{"formula": "titanium copper carbide Ti₂CuC", "sg": "No. 194", "xc": "DFT (PBEsol)", "ΔH_f [eV/atom]": -0.45}
{"formula": "Ga₃AlSbAs₃", "sg": "No. 25", "xc": "AM05", "remark": "doubtful: it includes the strain energy of another functional's geometry", "ΔH_f [eV/atom]": -0.26}
{"formula": "Sc3SbBi2", "sg": "P-3m1", "xc": "DFT-LDA", "ΔH_f [eV/atom]": -0.86}
{"formula": "potassium sodium titanium sulfide KNa₃TiS₄", "sg": "No. 215", "xc": "HSE06 hybrid DFT", "ΔH_f [eV/atom]": -1.36}
{"formula": "intermetallic Zr₂VMn", "sg": "No. 166", "xc": "r2SCAN meta-GGA", "remark": "doubtful", "ΔH_f [eV/atom]": 0.04}
{"formula": "ordered TiS₀.₂₅Te₁.₇₅", "sg": "No. 156", "xc": "PET-MAD-S 1.6 (machine-learned potential)", "remark": "doubtful: it includes the strain energy of another functional's geometry", "ΔH_f [eV/atom]": -0.79}
{"formula": "sodium gold phosphide NaAuP₂", "sg": "No. 8", "xc": "AM05", "ΔH_f [eV/atom]": -0.25}
{"formula": "lithium nitride LiN₃", "sg": "No. 166", "measured": "LiN3 (C2/m): formation enthalpy = 10.8 kJ/mol (298 K)", "xc": "RPA@r2SCAN", "ΔH_f [eV/atom]": 0.01}